Compound; Symmetry; System; Theory; Remark; Result
hexagonal molybdenum phosphide(11-20) surface; -; 9.7 Å thick; LDA; doubtful: it includes the strain energy of another functional's geometry; surface energy 2.92 J/m²
CuSn3O4; P4mm; -; LDA; doubtful; average DOS within approximately ±0.4 eV of the Fermi level 0.199 states/eV per atom
Ni3Fe2Ru; P4/mmm, #123; -; PBEsol; -; volume 11.2 Å3/atom
MoWTa; I4mm, #107; -; PBE; -; average DOS within approximately ±0.4 eV of the Fermi level 0.433 states/eV per atom
ordered Zr0.5Ti0.5C; P4/mmm, #123; -; LDA; -; computed energy band gap 0.00 eV
AgNi2MgGe2(100) surface; Pmn21, #31; 4.0 Å thick; PBE; -; "average nearest-neighbor distance ⟨d_NN⟩ 2.440 Å; film thickness t from the outermost nuclear positions 2.567 Å; shortest interatomic distance d_min 2.312 Å"
NaCl-type rubidium bromide(110) surface; -; 19.4 Å thick; PBE+D3; -; EA 1.63 eV
MoWS4; P-6m2; Sb substituting for Mo, under -1% of biaxial strain in the (0001) plane, 1 in 4; LDA; doubtful; "total magnetization of the cell 0.013 μ_B; largest atomic spin magnetic moment 0.004 μ_B"
MoTi2HfN2; C2, #5; -; r²SCAN; -; volume 13.1 Å3/atom
ordered Sc0.5In0.125Ga0.25Al0.125N; Cm, #8; -; r2SCAN+rVV10; doubtful: it includes the strain energy of another functional's geometry; energy relative to the composition-weighted average of Sc4In3AlN8 and Sc4Ga3AlN8 in their Cm forms 5.959 meV/atom
Ti3VWSi3; P6322; -; r²SCAN; -; volume 14.7 Å3/atom
IrCoNiSi6; Imm2; neutral Co-on-Ir antisite, 36-atom cell, from the pure elements; revPBE; doubtful: it includes the strain energy of another functional's geometry; formation energy -0.05 eV
beta-aluminum titanate; -; -; PBEsol; -; B_0 194 GPa
HfCo2; Fd-3m; -; r²SCAN; -; average DOS within approximately ±0.4 eV of the Fermi level 0.714 states/eV per atom
ZrTiN2; R-3m; B substituting for N (next to 3 Ti and 3 Zr), 1 in 16; MACE-MPA-0 (machine-learned potential); -; substitutional energy 1.87 eV
ordered Ge0.625Si0.375; P3m1, #156; substitutional In on the Ge site (In_Ge) (site 4 of 5), 1/20 substitution; PBEsol; -; "a 3.950 Å; unit cell dimension c 13.05 Å; doped-site bond distance d_avg, averaged over the 4 nearest neighbours 2.550 Å; relative change in mean atomic volume 1.256 %"